DFT results

According to DFT-PBEsol, ErPdBi [F-43m] has an E$_{form}$ of -0.96 eV atom⁻¹.

According to PBE0, SrIn$_2$As$_2$ [No. 194] has an E$_{form}$ of -0.75 eV atom⁻¹.